Simulation summary

Q: What does HSE06 give for InB3O6 in C2, #5?
A: The theoretical Eg is 5.27 eV.